Task: estimate the revTPSS result for a neutral Zn-on-As antisite (next to 1 Sn and 3 Zn) in ZnSnAs2 [R3m] (28-atom cell, from the pure elements) (remark: doubtful: it includes the strain energy of another functional's geometry).
Answer: energy of formation 2.02 eV

Task: estimate the PET-OMAD-S (machine-learned potential) result for a neutral vacancy on the Ti sublattice in tetragonal Nb1 Ru2 Ti1 [P4/mmm] (32-atom cell, μi = μi(pure element)).
Answer: energy of formation 2.50 eV

Task: estimate the rev-vdW-DF2 result for a neutral vacancy on the Nb sublattice in orthorhombic Mo1 Nb1 [Cmmm] (supercell of 32 atoms, under molybdenum-rich conditions) (remark: doubtful: it includes the strain energy of another functional's geometry).
Answer: energy of formation 3.52 eV

Q: What does MACE-MPA-0 (machine-learned potential) give for a neutral vacancy on the Te sublattice (site 2 of 3) in trigonal Mo2 Se1 Te3 [P3m1] (24-atom cell, μi = μi(pure element)) (remark: doubtful: it includes the strain energy of another functional's geometry)?
A: The energy of formation is 2.34 eV.